First-principles data

AgNaLa₂Ba₂S₆ [Amm2, No. 38] was studied in PBE0 (remark: doubtful: the cell and its end members may not have kept one structure), where its energy of mixing from BaLaAgS3 and BaLaNaS3 in the Cmcm structure equals -0.355 meV/atom.